| crystal | space group | case | expt. | method | remark | result |
|---|---|---|---|---|---|---|
| AlPdRhZn | P4mm | [110] axis strained by +3%, remaining dimensions unchanged | - | r2SCAN | - | mean nearest-neighbour distance 2.581 Å; minimum first-shell coordination distance d_min of Pd 2.629 Å; longest Pd–neighbour distance in the first coordination sphere 3.067 Å |
| anatase (O2Ti) | - | - | band gap 3.2 eV (anatase, bulk value) | r2SCAN | - | calculated E_gap 2.53 eV |
| AlBa2Te4 | P21/m | - | - | HISS | - | calculated E_gap 0.00 eV |
| Ca2O7V2 | C2/m | - | - | PET-OMAD-S (machine-learned potential) | - | VRH shear modulus G 28.95 GPa; polycrystalline Young's modulus (Hill) 77.00 GPa; Poisson's ratio (Hill) 0.330; polycrystalline longitudinal sound velocity 6.111 km/s; aggregate shear-wave velocity V_S 3.081 km/s; elastic Debye temperature θ_D 421.3 K |
| AgBiO2 | C2/m | - | - | PBEsol | - | mean atomic volume 18.0 Å³/atom |
| Al4P2AsSb | R3m | +3% biaxial strain in the (0001) plane, other dimensions held | - | PET-OMAD-S (machine-learned potential) | - | strain-induced change in total energy 19.52 meV/atom; mean in-plane normal stress in the tension-positive convention 4.282 GPa |
| F2Sr2Te | I4/mmm | - | - | r2SCAN | without LO-TO splitting | highest Γ-point phonon frequency 290 1/cm |
| ScNi4In | F-43m | - | a = 6.872 Å (MgCu4Sn type) | r2SCAN | - | theoretical density 8.208 g/cm³; mean nearest-neighbour distance 2.550 Å; lattice constant a 6.835 Å; average In-site bond length (16 nearest neighbors) 2.864 Å |